Simulation summary

Task: estimate the scalar-relativistic Hartree-Fock result for the isolated neutral As–Xe diatomic system (lowest-energy state found, zero impact parameter, as a function of c.m. collision energy) (remark: not checked against measurements).
Answer: internuclear separation at closest approach for E = 1 eV 2.935 Å, internuclear separation at closest approach for E = 3 eV 2.442 Å, internuclear separation at closest approach for E = 10 eV 1.889 Å, internuclear separation at closest approach for E = 30 eV 1.552 Å, internuclear separation at closest approach for E = 100 eV 1.206 Å and internuclear separation at closest approach for E = 300 eV 0.926 Å

Q: What does PBEsol give for monoclinic P21/c ZrO₂ co-doped with Y (3.12%) and Nb (3.12%) on the cation sublattice (stress-free, Zr₃₀YNbO₆₄ SQS supercell, one configuration) (remark: not checked against measurements)?
A: The average high-frequency dielectric constant ε∞ is 5.33.

Task: estimate the CCSD(T)//PBE0-D3(BJ) result for the gas-phase reaction Rh(EtCp)(CO)2 + H2 → RhH(CO)2 + EtCpH (remark: not checked against measurements).
Answer: ΔH_rxn at 298 K 192.2 kJ/mol

Task: estimate the r2SCAN with half a core hole result for an O atom (neighbours In at 2.08 Å (which has 5 O), In at 2.13 Å (6 O), In at 2.16 Å (5 O); 2.86 Å from the defect) at an O vacancy (charge 0; the missing O was bonded to 2 In and 2 Zn; nearest metals Zn at 1.6 Å, Zn at 1.9 Å, In at 2.1 Å, In at 2.5 Å and Ga at 3.4 Å) in a-In–Ga–Zn–O with cation ratio In:Ga:Zn = 2:1:1 (remark: such values missed their lab check; a learned potential made the glass).
Answer: O K-edge XAS onset shift vs. the same atom in the defect-free structure -0.53 eV and ΔE_centroid (O K-edge XAS, relative to the same atom without the defect) -0.17 eV

Task: estimate the transition-state theory on ωB97M-V//r2SCAN+rVV10 result for the reaction OH* + aniline → NHPh* + H2O on hydroxylated hexagonal La2O3(0001), with 10.0 OH per nm² (1.20 nm² cell, gas at 10 Pa) (remark: r2SCAN+rVV10 missed its lab check on sticking probabilities; includes a rearrangement of the surface; the slab has a lower form; the surface has many forms, and lower ones may exist).
Answer: activation energy of the reaction from the adsorbed state, from the local Arrhenius slope at 250 °C 0.41 eV and decadic logarithm of the rate coefficient in s⁻¹ for reaction out of the adsorbed state at 250 °C 8.6

Task: estimate the ωB97X-D3(BJ) result for gaseous SiCl2(PMe3)⁻ (doublet, anion of: dichloro(trimethylphosphine)silicon).
Answer: E_ZPE 3.194 eV

Q: What does r2SCAN+rVV10 give for Sn(iPr)(NMe2)3 adsorbed on α-cristobalite SiO2(101) with 4.9 single silanols per nm² (adsorbed without dissociation, 0.61/nm²) (remark: at best metastable, as a reacted form is lower in r2SCAN+rVV10)?
A: The smallest H-acceptor separation among surface-donated O-H···N hydrogen bonds is 1.43 Å, the largest change in tin-nitrogen bond length on adsorption is 0.066 Å and the largest change in carbon-nitrogen bond length on adsorption is 0.023 Å.

Task: estimate the ωB97M-V//ωB97X-D3(BJ) result for OH⁺ formation by elimination of neutral WO(OH) from gas-phase WO(OH)₂⁺ (remark: not checked against measurements).
Answer: dissociation energy D_0 10.39 eV

Q: What does rev-vdW-DF2 give for the adsorbate cyclo[CCCH₂CHCHCHCHCH] on an IrAl(110) slab with Al and Ir both in the terminating layer?
A: The shortest adsorbate-to-substrate C–Ir bond distance is 2.11 Å, the shortest adsorbate-to-substrate C–Al bond distance is 2.16 Å and the maximum C–C bond distance in the adsorbate is 1.53 Å.

Q: What does binary-encounter-Bethe (BEB) theory on Hartree-Fock orbitals with an ωB97M-V threshold give for gaseous CF2Br2 (name: dibromodifluoromethane) (remark: not checked against measurements)?
A: The electron-impact ionisation rate coefficient for Maxwellian electrons at kT = 2 eV is 1.7e-16 m³/s, the electron-impact ionisation rate coefficient for Maxwellian electrons at kT = 3 eV is 1.7e-15 m³/s, the electron-impact ionisation rate coefficient for Maxwellian electrons at kT = 5 eV is 1.2e-14 m³/s and the electron-impact ionisation rate coefficient for Maxwellian electrons at kT = 10 eV is 6.6e-14 m³/s.

Task: estimate the ωB97M-V//ωB97X-D3(BJ) result for the gas-phase dissociative electron attachment e⁻ + Si(NH2)2 → Si(NH2) + NH2⁻ (remark: not checked against measurements).
Answer: Eth (thermochemical, 0 K) 3.67 eV

Task: estimate the ωB97M-V without VV10//ωB97X-D3(BJ) result for gaseous Mg(NCO)2 (name: bis(isocyanato)magnesium) (remark: not checked against measurements).
Answer: static isotropic electronic polarizability α_iso 8.88 Å3

Q: What does LDA give for yttrium-doped wurtzite GaN (33.3% of cation sites) (biaxially strained (-3%) (0001) film, single Ga₃₂Y₁₆N₄₈ SQS, coherent polarization reversal through the layered hexagonal phase)?
A: The spontaneous polarization Ps (half the switched charge along c) is 124.5 μC/cm².

Q: What does rev-vdW-DF2 + harmonic transition-state theory give for outward diffusion of N at the Si-terminated IrSi(011) surface (axes b < a < c, 1.3 N atoms/nm², from its most stable site 2.15 to 4.3 Å deep to that up to 2.15 Å deep) (remark: not checked against measurements; a whole plane shifted sideways, so it may depend on the slab's size)?
A: The log₁₀(k/s⁻¹) at 200 °C is -0.9, the log₁₀(k/s⁻¹) at 300 °C is 1.6 and the log₁₀(k/s⁻¹) at 400 °C is 3.3.

Task: estimate the optB88-vdW//rev-vdW-DF2 result for the reaction CH2CH2OH* → CHCH2OH* + H* on Co(0001) (remark: not checked against measurements).
Answer: energy change of the surface reaction, each species adsorbed on its own -0.12 eV

Q: What does ωB97M(2) with measured sublimation enthalpies and rev-vdW-DF2's formation energy of the solid give for the reaction Ni(acac)2(g) + 4 SiH3Cl(g) → NiSi2(s) + 2 SiCl2(g) + 3 C2H2(g) + 4 CO(g) + 10 H2(g) (acac: acetylacetonate) (remark: the same calculation in ωB97M-V missed its lab check)?
A: The 298 K reaction enthalpy is 12.40 eV.

Task: estimate the B3LYP-D4/C-PCM with no outer waters result for aqueous-phase [Pt(H₂O)₄]2+ (singlet square-planar complex).
Answer: oxygen–hydrogen bond length for the most positive hydrogen 0.976 Å, zero-point energy (ZPE) 272.6 kJ/mol, harmonic wavenumber of the symmetric Pt–ligand stretch 499 1/cm and coordination number of the Pt center 4

Q: What does r2SCAN-D4//ωB97X-D3(BJ) give for Te(SH)⁻ formation by electron attachment to gas-phase TeCl(SH) with loss of a neutral chlorine atom (remark: not checked against measurements)?
A: The Eth (thermochemical, 0 K) is 0.68 eV.

Q: What does r2SCAN+rVV10//rev-vdW-DF2 give for surface-bound CH₂CHCHCH₂ on silicon-terminated tetragonal MoSi₂(112) (remark: the same calculation in rev-vdW-DF2 missed its lab check)?
A: The ΔE_ads (negative for stable adsorption) is -2.48 eV and the formation energy with CH₄(g) and H₂(g) as reference states is 2.87 eV.

Task: estimate the ωB97M-V//ωB97X-D3(BJ) result for the gas-phase unimolecular decomposition of the C₆F₁₄ cation to CF₃CF₂CF₂CF₂CF₂CF₂ + F⁺ (parent molecule: perfluorohexane) (remark: not checked against measurements).
Answer: dissociation energy D_0 11.05 eV

Task: estimate the PBEsol result for perovskite SrTiO3 with 1 W for Ti and 1 Sr vacancy in 8 formula units (lowest arrangement found, stress-free, space group R3, pseudocubic axes a ≤ b ≤ c) (remark: not checked against measurements; omits the quantum motion that keeps real SrTiO3 non-polar; includes local shifts around the defects).
Answer: mean polar displacement Δ_Ti along a 0.064 Å, mean Ti polar displacement along the b axis 0.064 Å and mean polar displacement Δ_Ti along c 0.064 Å

Task: estimate the DD-RSH-CAM (Thomas-Fermi range) result for a-GaZnO_x (Ga:Zn = 5:1) (remark: a learned potential made the glass; this method's gaps are too wide, to judge by measurements; larger cells give narrower gaps).
Answer: calculated band gap counting localized tail states as band states 5.53 eV

Q: What does ωB97X-D3(BJ) give for the gas-phase reaction Hf(CH3)2Cp2 + SiH(OSiH3)3 → HfH(CH3)2Cp + Si(OSiH3)3(cyclo[CHCHCHCHCH]) (second reactant: a molecular model of a hydride; surface modeled: silica)?
A: The ΔrS(298 K, 1 bar) is 38.1 J/(mol K) and the ΣZPE(products) − ΣZPE(reactants) is -15.6 kJ/mol.

Task: estimate the r2SCAN on r2SCAN+rVV10 geometries result for a Zn atom (in CH3Zn; bonded to C, and to 3 Ru of the surface) of reacted ZnMe2 (split into CH3Zn (on Ru) and CH3 (on Ru)) on bare Ru(0001) surface (coverage 0.99 × 10¹⁴ cm⁻²) (remark: other products may be lower).
Answer: ground-state QTAIM charge of Zn 0.50 e, Q_Bader of Zn (final state, incl. core-hole charge) 0.77 e and change in adsorbate Bader electron population from the ground state to the core-hole state (overestimates electron transfer) 0.77

Task: estimate the DD-PBE0 on HSE06 geometries result for the vacancy-nitrogen pair (VO–NO) in tetragonal germanium dioxide (charge +2, spin 1/2, about C2v symmetry, nucleus: N with 3 Ge at 1.86 to 2.11 Å, part of the defect and with the most spin).
Answer: ¹⁴N isotropic hyperfine coupling constant 36.6 MHz, nitrogen-14 anisotropic hyperfine parameter (A∥ − a)/2 43.2 MHz, ¹⁴N NQCC 2.86 MHz and Voronoi atomic spin population ρ 0.895 electrons

Q: What does transition-state theory on optB88-vdW//r2SCAN+rVV10 give for tetrakis(dimethylamido)hafnium adsorbed on a full inhibitor layer of 3-hexyne (bound by hexyne → C6H9* + ½ H2; 3.3 per nm²), less one molecule per cell, on bare Mo(110) (1.54 nm² cell) (remark: not checked against measurements; with estimated vibrations)?
A: The Arrhenius activation energy Ea,des for desorption of the intact molecule, T = 250 °C is 0.92 eV, the common logarithm of k_des in s⁻¹ for the molecularly adsorbed species leaving intact at 150 °C is 8.1, the common logarithm of k_des in s⁻¹ for the molecularly adsorbed species leaving intact at 250 °C is 10.2 and the common logarithm of k_des in s⁻¹ for the molecularly adsorbed species leaving intact at 350 °C is 11.6.

Q: What does r2SCAN+rVV10 give for an O atom (in a molecule with no bond to the surface; bonded to C; accepting 2 H bonds from O) of intact adsorbed HCOOH on hydroxylated α-Al2O3(0001), with 15.3 bridging OH per nm² (coverage 0.73 per nm²)?
A: The bonded O–C distance is 1.22 Å, the minimum H···A hydrogen-bond distance with this atom as acceptor A and O as donor is 1.98 Å and the vertical position with respect to the top non-H surface atom prior to adsorption is 2.6 Å.

Q: What does DD-PBE0 give for substitutional N at the O site in a-InGaZnO with In:Ga:Zn = 2:1:2 (O site, original bond lengths 1.96 Å (Zn) and 2.10, 2.18, 2.33 Å (In)) (remark: a learned potential made the glass; not checked against measurements, and a related check on crystals missed; one site in one model; may include the glass's own relaxation; includes a lasting rearrangement of the glass)?
A: The transition level (−1/+1) below Ec is 0.67 eV and the transition level (−1/+1) above Ev is 2.57 eV.

Q: What does optB88-vdW//rev-vdW-DF2 give for Al(N(CH₃)₂)2Cl* decomposition to Al(N(CH₃)₂)Cl* and N(CH₃)₂* on the Al-terminated (100) surface of RuAl (remark: the same calculation in rev-vdW-DF2 missed its lab check)?
A: The activation barrier relative to the adsorbed reactant is 0.99 eV and the apparent activation barrier, referenced to the gas-phase reactant is -2.27 eV.

Q: What does r2SCAN+rVV10 give for a polar o-phase (Pca21) ZrO₂ (100) film with 6 layers of metal ions and vacuum on both sides (polar axis c, 1×2 cell, bare, doped with 1 Ti for Zr per 51 Å² cell, dopants in the outermost cation layer) (remark: not checked against measurements)?
A: The mean effective co-ordination number of titanium is 4.3, the avg. bond length (Ti) is 1.874 Å, the average Bader charge on the titanium atoms is 2.25 e and the mean change of the bond vectors well away from the dopants is 0.02 Å.

Q: What does CCSD(T)//ωB97X-D3(BJ) give for the gas-phase dissociative ionization e⁻ + GaMe3(NH3) → GaMe2(NH3)⁺ + CH3 + 2 e⁻ (remark: not checked against measurements)?
A: The Eth (thermochemical, 0 K) is 8.30 eV.

Q: What does HSE06 give for V_O with added H near the a-Al₂O₃/a-InGaZnO₄ interface (at a depth of 6.6 Å in amorphous InGaZnO₄ from interface 2) (remark: one site in one model; a lower structure may be missing; the passivant doesn't stay bonded at the defect; includes a wider rearrangement of the stack; not checked against measurements)?
A: The energy gain on capture of a free H atom (positive if bound) without change of the charge state +2 is 1.97 eV, the H binding energy with EF at the valence band edge of a-InGaZnO₄ (free-atom reference, positive = bound) is 5.57 eV and the energy required to remove the H atom to a free atom, with the Fermi level at midgap of amorphous InGaZnO₄ is 4.25 eV.